{"compound": "ZrGeSi", "space_group": "C2/c", "system": "-2.4% uniaxial strain along [001]", "method": "PET-OMat-S (machine-learned potential)", "strain energy [meV atom⁻¹]": 7.308, "uniaxial normal stress (compression negative) [GPa]": -5.529}
{"compound": "NbSi5C6", "space_group": "P3m1", "system": "+1.6% biaxial strain in the (0001) plane, other dimensions held", "method": "PET-OMat-S (machine-learned potential)", "strain energy [meV atom⁻¹]": 8.275, "mean in-plane normal stress in the tension-positive convention [GPa]": 7.278}
{"compound": "FeCo6Pt", "space_group": "P4/mmm", "system": "-1.5% biaxial strain in the (110) plane", "method": "revPBE", "net spin moment [μ_B/atom]": 1.58}
{"compound": "hexagonal AlGaIn2O6", "space_group": "P-6m2, no. 187", "method": "DFT-PBE", "V/N [A^3/atom]": 11.7}
{"compound": "trigonal CdSeTeZn", "space_group": "P3m1, no. 156", "method": "DFT-PBEsol", "formation enthalpy [eV/atom]": -0.43}
{"compound": "monoclinic ordered AlP0.375As0.625", "space_group": "Pm, no. 6", "system": "-1.2% uniaxial strain parallel to [001]", "method": "DFT (LDA)", "reciprocal of the direction-averaged inverse hole effective mass [m₀]": 0.275, "strain energy [meV atom⁻¹]": 1.320, "uniaxial normal stress (compression negative) [GPa]": -1.645}
{"compound": "tetragonal Al2F9In", "space_group": "P4/mmm, no. 123", "system": "under 1.5 GPa", "method": "DFT-HSE06", "calculated band gap [eV]": 7.13}
{"compound": "trigonal AlB2N4Sc", "space_group": "P3m1, no. 156", "method": "SevenNet-0 (machine-learned potential)", "remark": "without LO-TO splitting", "maximum zone-center phonon frequency (no LO-TO splitting) [cm^-1]": 1173}
{"compound": "Sr3HfSn2O9", "space_group": "P4/mmm", "method": "HSE06@PBE", "calculated band gap [eV]": 3.72}
{"compound": "rhombohedral C7HfTa4W2", "space_group": "R3m, no. 160", "system": "(0001) in-plane biaxial strain of +1.5%", "method": "DFT-r2SCAN", "lattice parameter along the a axis [Å]": 3.201, "c-axis length [Å]": 53.34, "density ρ [g cm⁻³]": 14.25, "average distance from each atom to its closest neighbor [Å]": 2.227, "min. Hf–1NN distance [Å]": 2.284, "distance from hafnium to the furthest atom in its first coordination sphere [Å]": 2.294}
{"compound": "trigonal Ga5InN6", "space_group": "P3m1, no. 156", "system": "(0001) in-plane biaxial strain of +1.5%", "method": "DFT-PBEsol", "calculated band gap [eV]": 0.81}
{"compound": "orthorhombic AgIn4", "space_group": "Ccce, no. 68", "method": "MACE-MPA-0 (machine-learned potential)", "frequency of the lowest Γ-point optical mode (negative values denote imaginary frequencies) [cm^-1]": 26.71}
{"compound": "trigonal S5Sc2Zn2", "space_group": "P-3m1, no. 164", "method": "DFT-HSE06", "calculated band gap [eV]": 2.07}
{"compound": "hexagonal CdN2Si", "space_group": "P-6m2, no. 187", "method": "revTPSS", "remark": "doubtful: it includes the strain energy of another functional's geometry", "formation enthalpy [eV/atom]": 1.09}
{"compound": "tetragonal Si2W", "space_group": "I4/mmm, no. 139", "method": "DFT-PBE", "frequency of the lowest Γ-point optical mode (negative values denote imaginary frequencies) [cm^-1]": 253.1}
{"compound": "MgSn2TeO6", "space_group": "Fm-3m", "method": "DFT-PBEsol", "reciprocal of the direction-averaged inverse hole effective mass [m₀]": 0.533}